PET-OMAD-S (machine-learned potential) run on BiNb3 in Pm-3n finished: formation energy per atom = 0.0 eV/atom
PBE0+SOC run on F2LuS2Sc in Imma finished: incompressibility = 122 GPa
HISS run on BeMg2Zn2Te5 in R3m finished: calculated energy gap = 3.0 eV
DFT (r2SCAN) run on Nb2Mn in I4/mcm finished: volumetric mass density = 8.148 g cm⁻³, average distance from each atom to its closest neighbor = 2.620 Å, cell length a = 6.201 Å, length of lattice vector c = 5.105 Å, mean Mn-site bond distance (CN = 10) = 2.634 Å
DFT (r2SCAN) run on ordered InAl0.5Ga0.5Se3 in P1 finished: atomic volume = 28 Å^3/atom
HISS+SOC run on In3NaP2Te2 in P-4m2, lattice fixed to that of AgIn3P2Te2 finished: calculated lowest direct band-gap energy E_dir = 1.767 eV
r2SCAN+D3(BJ)-ATM run on BaCaMg in I4mm, +2% isotropic strain within the (110) plane finished: calculated energy gap = 0.0 eV
hybrid DFT (HSE06) run on Ga2In2NSb3 in P3m1 finished: atomic volume = 27 Å^3/atom
DFT (r2SCAN) run on ordered Cs0.25K0.75H in I4/mmm, at 3 gigapascals finished: dilatation ΔV/V = -15.60 %
WC run on Ba3GaO in Pm-3m, lattice fixed to that of Ca3GaO finished: calculated energy gap = 0.0 eV
hybrid DFT (HSE06) run on NbPt2Ni in C2/m finished: net spin moment = 0.3 μ_B/atom
EAM (force field) run on CoPt3 in I4/mmm (remark: without LO-TO splitting) finished: top zone-centre optical mode = 206 cm⁻¹